DFT results

crystal & space group & functional & remark & energy of mixing from KTiSn2O6 and KTiZr2O6 in the Amm2 structure [meV/atom] \\
\hline
KO$_6$SnTiZr & Cm & GGA-PBEsol & doubtful: the cell and its end members may not have kept one structure & -36.77 \\